Simulation summary

wurtzite zinc oxide, defect pair of N incorporated on the O sublattice and an O vacancy, charge 0, spin 1/2, about Cs symmetry, nucleus: Zn with 1 N at 1.87 Å and 2 O at 1.96 Å, 3.39 Å from the atom with the most spin
functional: r²SCAN on HSE06 geometries
remark: this charge is never the stable one
⁶⁷Zn electric quadrupole coupling e²qQ/h: 53.2 MHz
spin density integrated over the atom's Voronoi cell: 0.068 electrons